Simulation summary

## clean InN(0001) surface with indium adatoms in a (2×2) arrangement, reaction N2H4(g) → N2H3* + H* (dissociative adsorption; N2H3 goes to the In rest atom and H to the In adatom) at an adatom and the nearest rest atom (bare In and bare In), 1.30 nm² cell
rev-vdW-DF2//r²SCAN+rVV10 results
remark: r2SCAN+rVV10 missed its lab check on barriers; a structure isn't fully relaxed; its electronic state is in doubt; the surface has already gained unpaired spins
activation barrier (from the adsorbed state): 1.35 eV

## otherwise H-covered Si(001)-2×1, reaction F* + H* → HF(g) (recombinative desorption) at facing atoms of two dimer rows (Ge-F and Ge-H), 2.36 nm² cell
HSE06-D3(BJ)//r²SCAN+rVV10 with a ωB97M-V cluster correction results
remark: r2SCAN+rVV10 missed its lab check on barriers; a state with two lone dangling bonds may have a lower, spin-polarized form
activation barrier: 2.36 eV
reverse barrier (from the adsorbed products): 0.34 eV

## GaN(101̄0) surface without adsorbates, reaction NH3(g) → NH2* + H* (dissociative adsorption; NH2 goes to the Sc atom and H to the N atom) at two bonded surface atoms (bare Sc and bare N), 1.32 nm² cell
ωB97M-V//r²SCAN+rVV10 results
remark: r2SCAN+rVV10 missed its lab check on barriers
activation barrier (from the adsorbed state): 0.82 eV
transition-state energy (relative to the separated reactants): -0.79 eV
reverse barrier: 1.22 eV

## hydroxyl-terminated α-Al₂O₃(0001), 15.3 bridging OH per nm², reaction O-AlMe2* + N2O → O-AlMe(OMe)* + N2 (oxidant's insertion; following O-H* + AlMe3 → O-AlMe2* + CH4; the grafted Al is bonded to one O and one OH of the surface), 1.37 nm² cell
HSE06-D3(BJ)//r²SCAN+rVV10 results
remark: not checked against measurements
activation barrier (from the adsorbed state): 1.89 eV
transition-state energy (relative to the separated reactants): 1.53 eV
reverse barrier (from the adsorbed products): 5.03 eV
overall barrier (largest rise from any state to a later one, desorption included): 1.89 eV

## α-AlF3(01-12) at its sixfold site, ligand transfer F* + BCl3 → Cl* + BFCl2, which hands Cl to a top Al atom (originally bonded to 6 F), 1.92 nm² cell
r²SCAN+rVV10 results
remark: this method missed its lab check on barriers; a lower path may exist
activation barrier (from the adsorbed state): 0.83 eV
transition-state energy (relative to the separated reactants): -0.25 eV
reverse barrier (from an intermediate): 0.66 eV

## bare zinc-blende ZnS(110), etch step CHF3(g) → CHF2 (on 1 S) + F (on 1 Zn) (CHF3 breaking its C-F bond), 1.22 nm² cell
ωB97M-V//r²SCAN+rVV10 results
remark: not checked against measurements
activation barrier (from the adsorbed state): 1.88 eV
transition-state energy (relative to the separated reactants): 1.53 eV
reverse barrier: 1.11 eV
overall barrier (largest rise from any state to a later one): 1.88 eV

## unpassivated Ge(111)-2×2 surface with germanium adatoms, reaction Ga(CH3)3(g) → Ga(CH3)2* + CH3* (dissociative adsorption; Ga(CH3)2 goes to the Ge rest atom and CH3 to the Ge adatom) at an adatom and the nearest rest atom (bare Ge and bare Ge), 1.66 nm² cell
RPBE//r²SCAN+rVV10 results
remark: r2SCAN+rVV10 missed its lab check on barriers
activation barrier (from the adsorbed state): 0.45 eV
transition-state energy (relative to the separated reactants): 0.53 eV
reverse barrier: 1.02 eV
overall barrier (largest rise from any state to a later one): 0.53 eV

## α-cristobalite SiO₂(101) at a hydroxyl coverage of 4.9 nm⁻² (one OH per silanol Si), reaction O-Ta(NMe2)2(OH)2* + H2O → O-Ta(NMe2)(OH)3* + HNMe2 (co-reactant's ligand exchange; following O-H* + Ta(NMe2)5 → O-Ta(NMe2)4* + HNMe2 and then O-Ta(NMe2)4* + H2O → O-Ta(NMe2)3(OH)* + HNMe2 and then O-Ta(NMe2)3(OH)* + H2O → O-Ta(NMe2)2(OH)2* + HNMe2; the grafted Ta is bonded to one O and one OH of the surface), 1.63 nm² cell
rev-vdW-DF2//r²SCAN+rVV10 results
remark: r2SCAN+rVV10 missed its lab check on barriers
activation barrier (from the adsorbed state): 0.38 eV
transition-state energy (relative to the separated reactants): -0.36 eV
reverse barrier (from the adsorbed products): 1.00 eV
overall barrier (largest rise from any state to a later one, desorption included): 1.28 eV

## clean (111) surface of Cu, reaction SiH2* → SiH* + H* (further dissociation; following SiH4 → SiH3* + H* and then SiH3* → SiH2* + H*; the grafted Si is bonded to three Cu of the surface), 0.88 nm² cell
r²SCAN+rVV10 results
remark: not checked against measurements
activation barrier: 0.18 eV
reverse barrier: 0.21 eV

## H-passivated AlN(0001), except at the reaction site, reaction Ga(C2H5)3(g) + NH2* → NH(Ga(C2H5)2)* + C2H6(g) (exchange with a surface group; the two bonds swap partners) at a surface Al atom, H on three top atoms in four, a neighbouring Al bears H, 1.00 nm² cell
rev-vdW-DF2//r²SCAN+rVV10 results
remark: not checked against measurements; a higher saddle may lie on the way; a lower path may exist; the saddle covers only a later part of the step; the saddle may be that of another motion; the surface rearranged as it relaxed
activation barrier (from an intermediate): 1.24 eV
transition-state energy (relative to the separated reactants): -0.99 eV
overall barrier (largest rise from any state to a later one, desorption included): 1.51 eV

## clean (111) surface of Au, reaction WCl5 → WCl4* + Cl* (dissociative adsorption), 1.16 nm² cell
RPBE//r²SCAN+rVV10 results
remark: r2SCAN+rVV10 missed its lab check on barriers
activation barrier (from the adsorbed state): 0.64 eV
transition-state energy (relative to the separated reactants): 1.68 eV
reverse barrier: 0.32 eV
overall barrier (largest rise from any state to a later one): 1.68 eV

## (110)-oriented AlAs surface, otherwise free of adsorbates, reaction CH3* → CH2* + H* (decomposition of an adsorbed fragment; the group's H moves to a surface Al atom that is two bonds from its site, and its C atom bonds to a surface As atom that is bonded to its site) at two bonded surface atoms (Al-CH3 and As-H), 1.36 nm² cell
r²SCAN+rVV10 results
remark: this method missed its lab check on barriers
activation barrier: 3.04 eV
reverse barrier: 1.78 eV

## bixbyite-structure Y₂O₃(111) surface hydroxylated with 3.1 bridge-bonded OH per nm², reaction O-Y(MeCp)2* + H2O → O-Y(MeCp)(OH)* + MeCpH (co-reactant's ligand exchange; following O-H* + Y(MeCp)3 → O-Y(MeCp)2* + MeCpH; the grafted Y is bonded to one O and one OH of the surface), 1.94 nm² cell
ωB97M-V//r²SCAN+rVV10 results
remark: r2SCAN+rVV10 missed its lab check on barriers; the barrier may be largely the molecule's release from another site
activation barrier (from the adsorbed state): 1.24 eV
transition-state energy (relative to the separated reactants): 0.22 eV
reverse barrier (from the adsorbed products): 0.43 eV

## Si(110) with a monolayer of H (one on each outermost Si atom), etch step (*Si)(*SiH)2Si(OCH3) + HCl(g) → (*Si)(*SiH)SiCl(OCH3) + *SiH2 (HCl breaking the Si-Si chain bond), 1.25 nm² cell
HSE06-D3(BJ)//r²SCAN+rVV10 with a ωB97M-V cluster correction results
remark: r2SCAN+rVV10 missed its lab check on barriers
activation barrier (from the adsorbed state): 1.73 eV
transition-state energy (relative to the separated reactants): 1.53 eV
reverse barrier: 1.38 eV
overall barrier (largest rise from any state to a later one): 1.73 eV

## clean (110) surface of Ta, reaction N2H4 → NHNH2* + H* (dissociative adsorption), 1.23 nm² cell
rev-vdW-DF2//r²SCAN+rVV10 results
remark: r2SCAN+rVV10 missed its lab check on barriers
activation barrier (from the adsorbed state): 0.31 eV
transition-state energy (relative to the separated reactants): -1.32 eV
reverse barrier: 2.11 eV

## As₂Se₃ (amorphous), reaction As-As + H2 → As-H + H-As of one molecule with one As-As bond, at the bond with the lowest transition state found
r²SCAN on r²SCAN+rVV10 geometries results
remark: barely checked against measurements; a learned potential made the glass; probably about 0.2 eV too low, to judge by coupled cluster on molecules
activation barrier (from the molecule's lowest state beside the bond): 1.65 eV

## amorphous SiBCN with 8% H (modelled as Si28B24N54C8H10), reaction B-N + CH3OH → B-OCH3 + H-N of one molecule with one B-N bond, at the bond with the lowest transition state found
r²SCAN+rVV10 results
remark: barely checked against measurements; the glass is a bond-switching model; this glass's gap and easiest reactions may be those of defects; probably about 0.2 eV too low, to judge by coupled cluster on molecules; the molecule may have easier ways to react; the attacked bond doesn't fully break
activation barrier (from the molecule's lowest state beside the bond): 0.06 eV

## otherwise bare GaAs (110) face strained −3.0% parallel to the surface, reaction H* + H* → H2(g) (recombinative desorption) at two bonded surface atoms (Ga-H and As-H), 1.27 nm² cell
HSE06-D3(BJ)//r²SCAN+rVV10 results
remark: r2SCAN+rVV10 missed its lab check on barriers; a higher saddle may lie on the way
activation barrier: 1.40 eV
reverse barrier (from the adsorbed products): 1.34 eV

## β-Si₃N₄(0001) with 6.0 × 10¹⁴ NH₂/cm² and 6.0 × 10¹⁴ NH/cm², etch step (*N)ZrF3 + HF(g) → *NH + ZrF4(g) (HF breaking the last Zr-N back bond; once the site has reacted with 2 HF; Zr in place of the reacting Si atom; the site also has a dative bond to *NH2), 1.50 nm² cell
HSE06-D3(BJ)//r²SCAN+rVV10 results
remark: r2SCAN+rVV10 missed its lab check on barriers
activation barrier (from the adsorbed state): 1.22 eV

## clean (111) surface of Pt, reaction Et* + H* → C2H6 (ligand's removal by adsorbed hydrogen; following C2H6 → Et* + H*), 1.07 nm² cell
r²SCAN+rVV10 results
remark: not checked against measurements; its electronic state is in doubt
activation barrier: 0.86 eV
reverse barrier (from the adsorbed products): 0.56 eV

## β-ZrF₄(100) with one ZrF₄ adunit, ligand transfer F* + AlCl(CH3)2 → Cl* + AlF(CH3)2, which hands Cl to the added Zr atom (originally bonded to 6 F), 1.54 nm² cell
HSE06-D3(BJ)//r²SCAN+rVV10 results
remark: r2SCAN+rVV10 missed its lab check on barriers; a higher saddle may lie on the way; a lower path may exist; the saddle may be that of another motion
activation barrier (from the adsorbed state): 0.43 eV
transition-state energy (relative to the separated reactants): -1.21 eV
reverse barrier (from the adsorbed products): 0.52 eV
overall barrier (largest rise from any state to a later one, desorption included): 1.89 eV

## InGaZnO₄ (amorphous), reaction In-O + NH3 → In-NH2 + H-O of one molecule with one In-O bond, at one 2.12 Å bond picked for a low transition state, with the attacked In bonded to 6 O, and the leaving O to 1 Zn and 2 In at angles of 116° and 138° to the bond
r²SCAN on r²SCAN+rVV10 geometries results
remark: barely checked against measurements; a learned potential made the glass; other bonds change too; probably about 0.2 eV too low, to judge by coupled cluster on molecules; the search is unsure in glasses with a metal; includes the molecule's move from another atom, where it may react more easily
activation barrier (from the molecule's lowest state beside the bond): 0.41 eV

## pristine rutile SnO₂(110), etch step *SnCl2 + HCl(g) → *SnCl2-Cl + H (on 1 O) (HCl splitting its H-Cl bond; once the site has reacted with 2 HCl), 1.29 nm² cell
r²SCAN+rVV10 results
remark: not checked against measurements; a lower path may exist; a surface atom is also pulled from its site; no saddle was found; sensitive to the slab's thickness; the barrier from the intact adsorbed state is unknown
activation barrier (from the start of the path): 0.00 eV

## silicon-rich hydrogenated amorphous silicon nitride (SiN:H) with 13% H (modelled as Si52N56H16), reaction Si-N + HCl → Si-Cl + H-N of one molecule with one Si-N bond, at the bond with the lowest transition state found
PBE0-D3(BJ) on r²SCAN+rVV10 geometries results
remark: barely checked against measurements; the glass is a bond-switching model; probably about 0.2 eV too low, to judge by coupled cluster on molecules; the attacked bond doesn't fully break
activation barrier (from the molecule's lowest state beside the bond): 0.18 eV

## clean InP(110), reaction PH2C(CH3)3(g) → PHC(CH3)3* + H* (dissociative adsorption; PHC(CH3)3 goes to the In atom and H to the P atom) at two top atoms that face each other across a trough (bare In and bare P), 1.47 nm² cell
rev-vdW-DF2//r²SCAN+rVV10 results
remark: r2SCAN+rVV10 missed its lab check on barriers
activation barrier (from the adsorbed state): 0.61 eV
transition-state energy (relative to the separated reactants): -0.43 eV
reverse barrier: 0.12 eV

## clean (0001) surface of Co, reaction TiCl2* → TiCl* + Cl* (further dissociation; following TiCl4 → TiCl3* + Cl* and then TiCl3* → TiCl2* + Cl*; the grafted Ti is bonded to four Co of the surface), 0.84 nm² cell
rev-vdW-DF2//r²SCAN+rVV10 results
remark: not checked against measurements
activation barrier: 0.64 eV
reverse barrier: 0.09 eV

## bare wurtzite ZnO(10-10), etch step CF3I(g) → CF3 (on 1 O) + I (on 2 Zn) (CF3I breaking its C-I bond), 1.34 nm² cell
rev-vdW-DF2//r²SCAN+rVV10 results
remark: not checked against measurements
activation barrier (from the adsorbed state): 1.55 eV
transition-state energy (relative to the separated reactants): 0.71 eV
reverse barrier: 3.39 eV

## β-Ga₂O₃(010), hydroxylated, terminal OH 5.8 nm⁻², bridging OH 5.8 nm⁻², reaction O-H* + Ga(acac)3 → O-Ga(acac)2* + Hacac (first ligand exchange), 1.37 nm² cell
HSE06-D3(BJ)//r²SCAN+rVV10 results
remark: r2SCAN+rVV10 missed its lab check on barriers
activation barrier (from the adsorbed state): 1.01 eV
transition-state energy (relative to the separated reactants): -0.40 eV
reverse barrier (from the adsorbed state): 0.97 eV

## HfSiO₄ (amorphous), reaction Hf-O + HBr → Hf-Br + H-O of one molecule with one Hf-O bond, at one 2.11 Å bond picked as typical, with the attacked Hf bonded to 6 O, and the leaving O to 1 Si and 2 Hf at angles of 92° and 135° to the bond
PBE0-D3(BJ) on r²SCAN+rVV10 geometries results
remark: barely checked against measurements; a learned potential made the glass; probably about 0.2 eV too low, to judge by coupled cluster on molecules; the search is unsure in glasses with a metal; next to no barrier is left with zero-point energy; the attacked bond doesn't fully break
activation barrier (from the molecule's lowest state beside the bond): 0.04 eV

## clean 4H-SiC(112̄0), etch step SF6(g) → 4 F (each on 1 Si) + SF2 (on 1 C) (SF6 breaking its S-F bond), 1.07 nm² cell
r²SCAN+rVV10 results
remark: not checked against measurements; a spin crossing wasn't calculated
activation barrier (from the adsorbed state): 0.20 eV
transition-state energy (relative to the separated reactants): -0.10 eV
overall barrier (largest rise from any state to a later one): 0.20 eV

## clean (1̄11) facet of m-ZrO₂, etch step *ZrCl + *O + HCl(g) → *ZrCl-Cl + *O-H, where Cl is shared with Zr (HCl splitting its H-Cl bond; once the site has reacted with 1 HCl), 1.33 nm² cell
r²SCAN+rVV10 results
remark: not checked against measurements; a barrierless path may exist; a higher saddle may lie on the way; no saddle was found
activation barrier (from the start of the path): 0.29 eV

## (0001) surface of titanium carrying 3.4 Cl per nm² on the terrace, etch step *TiCl2 + *Cl → TiCl3(g) (the Ti is an adatom, and takes Cl from the terrace), 1.19 nm² cell
RPBE//r²SCAN+rVV10 results
remark: not checked against measurements; its electronic state is in doubt; r2SCAN+rVV10's magnetism here may be an artefact
activation barrier (from an intermediate): 0.54 eV
reverse barrier (from an intermediate): 0.18 eV